Computed values

compound	space group	method	result
Os$_2$AlSi	#4	DFT (LDA)	TD-DFT optical penetration depth δ$_p$ at λ = 30.4 nm 27.1 nm; TD-DFT optical penetration depth δ$_p$ at λ = 58.4 nm 7.7 nm; reflectivity at 30.4 nm (TDDFT) 0.96 %; reflectivity at 58.4 nm (TDDFT) 34.7 %
K3Ba2Bi3	Fmmm	r2SCAN+rVV10	V/N 42.9 Å^3/atom
Be$_2$B	#129	DFT-r2SCAN	net magnetization 0.00 μ_B/atom
Y$_3$Sc$_2$Ge$_3$	#8	r2SCAN, from the Fermi surface	average plasma frequency 1.50 eV
CaZnPH	#186	DFT-r2SCAN	theoretical density 3.44 g cm⁻³; formation energy ΔE$_{cp}$ relative to the most competing phases -54 meV atom⁻¹; cohesive energy 3.15 eV/atom
YZnPO	#166	DFT-r2SCAN	electron density-of-states effective mass 2.862 m0; m*$_e$ along the lightest axis 0.744 m0; m*$_e$ along the heaviest axis 1.301 m0; interband spacing to the next-higher band at the electron band edge 1.04 eV; density of states effective mass of holes m$_{dh}$ 1.357 m0; smallest principal effective mass of holes 0.342 m0
Co$_2$B	#140	r2SCAN+rVV10	formation energy per atom -0.20 eV/atom
CrSeBr	#131	DFT-r2SCAN	effective mass of electrons 0.14 m0